DFT results

| Formula | Symmetry | System | Method | Remark | Result |
|---|---|---|---|---|---|
| monoclinic VAu₅ | P2/m, No. 10 | - | LDA (VWN) | - | mean density of states in a window of roughly ±0.4 eV centred on EF 0.752 states/eV per atom; largest local spin magnetic moment μ_spin 2.245 μ_B |
| tetragonal FeIr₃ | P4/mmm, No. 123 | +3.6% (110) biaxial strain, out-of-plane dimension fixed | TM | - | mean density of states in a window of roughly ±0.4 eV centred on EF 1.094 states/eV per atom; largest local spin magnetic moment μ_spin 2.927 μ_B; strain energy per atom 76.04 meV/atom; average in-plane normal stress (+ tensile, − compressive) 22.81 GPa |
| orthorhombic Y₂Ti₂SiGe | Imma, No. 74 | - | r²SCAN+SOC | - | mean density of states in a window of roughly ±0.4 eV centred on EF 0.937 states/eV per atom; enthalpy of mixing ΔH_mix from the P4/nmm end members YTiGe and YTiSi 0.081 meV/atom |
| rhombohedral Y₂GeSe | R3̄m, No. 166 | - | SOGGA | - | mean density of states in a window of roughly ±0.4 eV centred on EF 0.284 states/eV per atom |
| orthorhombic AgPS | Pnma, No. 62 | biaxially strained by -1.2% in the (001) plane | SG4 | - | mean density of states in a window of roughly ±0.4 eV centred on EF 0.064 states/eV per atom; strain energy per atom 1.576 meV/atom; average in-plane normal stress (+ tensile, − compressive) -1.034 GPa |
| MgCd3B8 | P6/mmm | - | GGA-PBEsol | - | mean density of states in a window of roughly ±0.4 eV centred on EF 0.220 states/eV per atom; enthalpy of mixing ΔH_mix from the P6/mmm end members MgB₂ and CdB₂ 5.924 meV/atom |
| CdB2C2 | Pnnm | - | WC | doubtful: the pseudopotential, basis or grid may have caused an error | mean density of states in a window of roughly ±0.4 eV centred on EF 0.213 states/eV per atom |
| tetragonal VPd₂Cu | I4/mmm, No. 139 | - | BLYP | - | mean density of states in a window of roughly ±0.4 eV centred on EF 0.808 states/eV per atom; largest local spin magnetic moment μ_spin 1.207 μ_B |
| orthorhombic Mg₂CdSc₆Hg₃ | Cmmm, No. 65 | - | MGGAC | - | mean density of states in a window of roughly ±0.4 eV centred on EF 0.805 states/eV per atom |
| tetragonal Pd₈B₃C | P422, No. 89 | - | GGA-PBEsol | - | mean density of states in a window of roughly ±0.4 eV centred on EF 0.389 states/eV per atom |
| monoclinic LuSc₃Ti₂Co₆ | Cm, No. 8 | - | r²SCAN | doubtful | mean density of states in a window of roughly ±0.4 eV centred on EF 0.400 states/eV per atom; spin polarization near the Fermi level 38.95 %; largest local spin magnetic moment μ_spin 1.241 μ_B; enthalpy of mixing ΔH_mix from the Cmmm end members Sc₂TiCo₃ and Lu₂TiCo₃ 5.590 meV/atom |
| monoclinic ordered Sr₀.₂₅Ca₀.₇₅Ge | Cm, No. 8 | - | r²SCAN | - | mean density of states in a window of roughly ±0.4 eV centred on EF 0.365 states/eV per atom; highest phonon frequency at q = 0 for the cell used in the calculation 213.3 cm⁻¹; enthalpy of mixing ΔH_mix from the Cmcm end members SrGe and CaGe 12.02 meV/atom |
| GeNb2GaSb2 | P-4m2 | - | optB88-vdW | - | mean density of states in a window of roughly ±0.4 eV centred on EF 0.375 states/eV per atom |
| orthorhombic Hf₃WO₈ | Immm, No. 71 | keeping the Ir₃WO₈ lattice | MS-B86bl | - | mean density of states in a window of roughly ±0.4 eV centred on EF 0.459 states/eV per atom |
| Nb3CON | Imm2 | - | HSE | - | mean density of states in a window of roughly ±0.4 eV centred on EF 0.120 states/eV per atom; enthalpy of mixing ΔH_mix from the Amm2 end members Nb₃CN₂ and Nb₃CO₂ -58.04 meV/atom |
| tetragonal Ti₂Co₃NiAl₆ | I4mm, No. 107 | - | PBEsol+SOC | - | mean density of states in a window of roughly ±0.4 eV centred on EF 0.646 states/eV per atom |
| orthorhombic SrRh₂Sn₂ | Fmmm, No. 69 | - | DFT-LDA | - | mean density of states in a window of roughly ±0.4 eV centred on EF 0.497 states/eV per atom |
| hexagonal Ta₂NiAl₃ | P6₃/mmc, No. 194 | external pressure of 5 GPa | HSE | - | mean density of states in a window of roughly ±0.4 eV centred on EF 0.284 states/eV per atom |
| SnGe8C3 | Pmm2 | - | GGA-PBEsol | - | mean density of states in a window of roughly ±0.4 eV centred on EF 0.251 states/eV per atom |
| orthorhombic SrCu₃S₄ | Cmmm, No. 65 | - | TM | - | mean density of states in a window of roughly ±0.4 eV centred on EF 0.318 states/eV per atom |
| monoclinic SiSe₂F₅ | C2/m, No. 12 | - | DFT-LDA | - | mean density of states in a window of roughly ±0.4 eV centred on EF 0.151 states/eV per atom |
| rhombohedral SnSi₆C₂Ge₅ | R3m, No. 160 | - | r²SCAN | - | mean density of states in a window of roughly ±0.4 eV centred on EF 0.058 states/eV per atom |
| orthorhombic ScMnFe₂Co₂ | Imm2, No. 44 | - | GGA-PBEsol | - | mean density of states in a window of roughly ±0.4 eV centred on EF 0.964 states/eV per atom; spin polarization near the Fermi level -14.53 %; Hill shear modulus 73.61 GPa; polycrystalline Young's modulus (Hill) 188.7 GPa; highest phonon frequency at q = 0 for the cell used in the calculation 391.6 cm⁻¹; largest local spin magnetic moment μ_spin 3.437 μ_B |
| orthorhombic Y₃Au₃Ag₃Al₂Ga | Imm2, No. 44 | - | r²SCAN | - | mean density of states in a window of roughly ±0.4 eV centred on EF 0.357 states/eV per atom; highest phonon frequency at q = 0 for the cell used in the calculation 217.6 cm⁻¹; enthalpy of mixing ΔH_mix from the F4̄3m end members YAuAgAl and YAuAgGa -6.986 meV/atom |